Computed values

crystal & system & functional & remark & binding energy to the surface (negative if bound) [eV] \\
\hline
Cl2 adsorbed on Si(111), with one CH3 on each top Si atom & coverage 0.87 per nm², intact & HSE06-D3//r²SCAN+rVV10 & not checked against measurements; the gap nearly closes, so it's sensitive to the cell and method & -0.19 \\
AlMe3 adsorbed on amorphous SiO2 with 2.1 OSiMe3 and 2.1 OH per nm² & undissociated, 0.69 molecules/nm² & HSE06-D3//r²SCAN+rVV10 & not checked against measurements; distant slab atoms move, so it may depend on the cell's size; one small patch, and a learned potential made the glass; counts from the monomer, though the vapour can be largely dimers; the surface is metastable, as it has a lower form & -1.12 \\
CF$_4$ on monoclinic HfO$_2$(001) after fluorination to 7.6 bridging F per square nanometre & undissociated, 0.95 molecules/nm² & RPBE-D3//r²SCAN+rVV10 & not checked against measurements; one of several forms of this termination; the surface is metastable, as it has a lower form & -0.09 \\
InMe3 adsorbed on fluorinated α-Al2O3(0001), with 15.3 bridging F per nm² & undissociated, 0.73 molecules/nm² & HSE06-D3//r²SCAN+rVV10 & not checked against measurements & -0.57 \\